Compound, System, Functional, "q(Cl) of the kicked atom (Bader partitioning, before recoil) [e]"
"β-Si3N4(0001) surface with NH2 and NH densities of 6.0 and 6.0 nm⁻², then with 0.7 nm⁻² of HCl added", "recoil ejection of Cl from the surface, kick along the outward normal to the Cl atom, which has no covalent bonds to the surface and is outermost, 1.50 nm² cell at 0 K", DFT-r2SCAN, -0.78